DFT results

r2SCAN gives Ir3Si (I4/mcm, tetragonal) an E_form of -0.4 eV/atom. When Ir3Si (I4/mcm) is measured, the formation enthalpy is -36.7 kcal/mol (298 K).

r2SCAN gives Tc2Si (Pnma, orthorhombic) an E_form of -0.2 eV/atom.

PBEsol gives HfTi2N3 (Immm) an E_form of -1.9 eV/atom.

r²SCAN+U gives Sr4SnN4 (P-1, triclinic) an E_form of -0.7 eV/atom.

r2SCAN gives MoCr5 (Cmmm, orthorhombic) an E_form of 0.1 eV/atom.

r2SCAN gives Ca2ZrF8 (P-42_1c, tetragonal) an E_form of -4.1 eV/atom.

r²SCAN+rVV10 predicts that Mg3Bi2O (Cmcm, orthorhombic) has an E_form of -1.0 eV/atom.

HSE06+D3 gives Sb4Te3S3 (R3m) an E_form of -0.2 eV/atom.

r2SCAN gives Lu3ScO6 (R-3, rhombohedral) an E_form of -3.9 eV/atom.

HSE06 gives cubic spinel zinc gallate an E_form of -1.9 eV/atom.

r2SCAN predicts that YMg2Au3 (P-3m1, trigonal) has an E_form of -0.7 eV/atom.

r²SCAN+rVV10 gives RbSeO2F (Pnma) an E_form of -1.7 eV/atom.

optB86b-vdW gives silicon monotelluride (Cmc2_1, orthorhombic) an E_form of 0.0 eV/atom.

r2SCAN gives Zr3Be2B4 (C2/m) an E_form of -0.8 eV/atom.

r2SCAN predicts that BaCu2Ga (P63/mmc) has an E_form of -0.3 eV/atom.

HSEsol predicts that Al2SnO4 (Ama2, orthorhombic) has an E_form of -2.6 eV/atom.